Computed values

orthorhombic LaSc3N4 in Cmmm, orthorhombic (P-1 ordered phase) was studied in GGA-PBE, where its energy of formation equals -1.55 eV per atom.
Within PET-OMAD-S (machine-learned potential), trigonal InGaSb2 in P3m1, trigonal is found to have an energy of formation of -0.08 eV per atom.
Within LDA, cubic Li2AgBi in Fm-3m, cubic is found to have an energy of formation of -0.38 eV per atom.
MgAgAs-type ErAuSn was studied in SevenNet-0 (machine-learned potential), where its energy of formation equals -0.86 eV per atom.
Within MACE-MPA-0 (machine-learned potential), orthorhombic CuSbH4 in Cmmm, orthorhombic (remark: doubtful: it includes the strain energy of another functional's geometry) is found to have an energy of formation of 0.40 eV per atom.
Within SevenNet-l3i5 (machine-learned potential), orthorhombic Hf3SnO8 in Amm2, orthorhombic is found to have an energy of formation of -2.99 eV per atom.
Within LDA, monoclinic ScGa2AlO6 in Cm, monoclinic is found to have an energy of formation of -2.89 eV per atom.
Within r²SCAN, rhombohedral Hf2Ta3C5 in R-3m, rhombohedral is found to have an energy of formation of -0.95 eV per atom.
Within SCAN, orthorhombic HfVTi2O8 in Cmm2, orthorhombic (remark: doubtful: it includes the strain energy of another functional's geometry) is found to have an energy of formation of -3.32 eV per atom.
Within GGA-PBE, CdPtSe2 in P-3m1 is found to have an energy of formation of -0.21 eV per atom.
cubic Ag2PtGa in F-43m, cubic was studied in LDA, where its energy of formation equals -0.16 eV per atom.
Sn4SeS3 in Pm-3m was studied in MACE-MPA-0 (machine-learned potential), where its energy of formation equals -0.41 eV per atom.
tetragonal PbCuTe2 in P4/mmm, tetragonal was studied in GGA-PBEsol, where its energy of formation equals 0.10 eV per atom.
orthorhombic Zn2SSe in Amm2, orthorhombic was studied in LDA, where its energy of formation equals -0.44 eV per atom.
Within GGA-PBEsol, tetragonal TiHfCN in P4/mmm, tetragonal is found to have an energy of formation of -1.44 eV per atom.
Within PBE+D3(BJ), melonite (NiTe2) is found to have an energy of formation of -0.27 eV per atom. Measurements on it find a formation enthalpy of -21 kcal/mol (298 K).
Within r²SCAN, monoclinic HfTaC2 in Cm, monoclinic is found to have an energy of formation of -0.99 eV per atom.
Within rSCAN, tetragonal Ti2MoW3Al10 in P4mm, tetragonal (remark: doubtful: it includes the strain energy of another functional's geometry) is found to have an energy of formation of -0.21 eV per atom.
rhombohedral VNbSiN in R3m, rhombohedral was studied in GGA-PBEsol, where its energy of formation equals -0.79 eV per atom.
WGe2SiO8 in C2/m was studied in GGA-PBE (remark: doubtful: it includes the strain energy of another functional's geometry), where its energy of formation equals -1.79 eV per atom.
Within SCAN, AlN in F-43m is found to have an energy of formation of -1.69 eV per atom. Experiment gives AlN (hexagonal, P63mc) a formation enthalpy of -318 kJ/mol, or -1.648 eV/atom (298 K).
orthorhombic PtPdSi2 in Pmn2_1, orthorhombic was studied in r²SCAN, where its energy of formation equals -0.61 eV per atom.
tetragonal NiMnSb in I-4m2, tetragonal was studied in GGA-PBE (remark: not the ground state), where its energy of formation equals -0.15 eV per atom.
rhombohedral Zr4WC5 in R-3m, rhombohedral was studied in GGA-PBEsol, where its energy of formation equals -0.75 eV per atom.
rhombohedral SrAl2SnO6 in R32, rhombohedral was studied in GGA-PBEsol, where its energy of formation equals -2.54 eV per atom.
tetragonal Co2ZrTi2 in I4/mmm, tetragonal was studied in AM05 (remark: doubtful: it includes the strain energy of another functional's geometry), where its energy of formation equals 0.04 eV per atom.
Within GGA-PBE, a sheet of CdInAlTe4 is found to have an energy of formation of -0.33 eV per atom.
monoclinic NbTiGeSi3 in C2, monoclinic was studied in PET-MAD-S 1.6 (machine-learned potential), where its energy of formation equals -0.48 eV per atom.
Within GGA-PBEsol, rhombohedral In3GaAs4 in R3m, rhombohedral is found to have an energy of formation of -0.21 eV per atom.
Within GGA-PBE, monoclinic BeTm2Co2Zn in P2_1/m, monoclinic is found to have an energy of formation of -0.26 eV per atom.
monoclinic KInP2S7 in C2, monoclinic was studied in GGA-PBEsol, where its energy of formation equals -0.54 eV per atom.
Within r²SCAN, trigonal HfTa2O6 in P-3m1, trigonal (remark: doubtful: it includes the strain energy of another functional's geometry) is found to have an energy of formation of -2.98 eV per atom.